Simulation summary

VIn15 [C2], far pair by r²SCAN+rVV10 → density of states within about 0.4 eV of the Fermi level 0.475 states/eV per atom, spin polarisation near the Fermi level 10.28 %, net spin moment of the cell 6.661 μB, largest spin moment on one atom 3.055 μB
trigonal Ti2TaNbC2 (titanium tantalum niobium carbide) [P3m1], hafnium incorporated on the tantalum sublattice (Hf(Ta)) (site 1 of 2), 25% Hf substitution by r²SCAN+D3(BJ)+SOC → density of states within about 0.4 eV of the Fermi level 0.692 states/eV per atom
monoclinic Ta2NbRu4Co5 intermetallic [Pm] by PBEsol → density of states within about 0.4 eV of the Fermi level 1.071 states/eV per atom
A15 Mo3Si [Pm-3n] by HSEsol → density of states within about 0.4 eV of the Fermi level 0.390 states/eV per atom
hexagonal Pt2Sn3 intermetallic [P6_3/mmc] by HISS → density of states within about 0.4 eV of the Fermi level 0.236 states/eV per atom
cubic MgRuNiAl intermetallic [F-43m] by mBEEF → density of states within about 0.4 eV of the Fermi level 0.383 states/eV per atom
monoclinic Zr5Ti3N8 (zirconium titanium nitride) [P2/m] by r²SCAN+D3(BJ)-ATM → density of states within about 0.4 eV of the Fermi level 0.369 states/eV per atom
monoclinic Ta4NbN5 (tantalum niobium nitride) [Cm], hafnium incorporated on the tantalum sublattice (Hf(Ta)) (site 3 of 4), 1 in every 12 substituted by PBEsol → density of states within about 0.4 eV of the Fermi level 0.226 states/eV per atom